Tl3SbAs2Te6 in C2/m | PBEsol (remark: doubtful: it relaxed to a cell whose proportions differ from the given one's by over 8%) | transverse elastic wave velocity in the polycrystal 1.739 km s⁻¹ | Debye characteristic temperature from elastic data 184.3 K